With r²SCAN, we obtain for YHf₂N₂ (space group No. 164) a largest atomic magnetic moment of 0.05 μB, a saturation magnetic polarisation J_s of 0.07 T, an abs(P(E_F)) of 33 % and an energy change from FM to the most stable non-FM ordering of 4.8 meV per magnetic atom. With r2SCAN+U, we obtain for Mn₂Pd₅O₁₂ (space group No. 10) a largest atomic magnetic moment of 4.17 μB, a saturation magnetic polarisation J_s of 0.00 T and an energy change from FM to the most stable non-FM ordering of -30 meV per magnetic atom.